First-principles data

## a-SiO2 with an OH site density of 4.1 sites/nm², reaction [C2H5O]* + MoOCl4 → Cl* + [C2H5O]MoOCl3 at a full inhibitor layer of ethanol (bound by EtOH + OH* → C2H5O* + H2O; 3.4 per nm²), less one molecule per cell,, 1.45 nm² cell
HSE06-D3(BJ)//r²SCAN+rVV10 results
remark: not checked against measurements; one patch of a glass that a learned potential made; the slab has a lower form
energy of the transition state with respect to the separated reactants: 0.38 eV
activation barrier relative to the adsorbed state: 1.43 eV
reaction energy from the separated reactants to the adsorbed products: -0.54 eV
reaction energy between isolated reactants and isolated products: 0.09 eV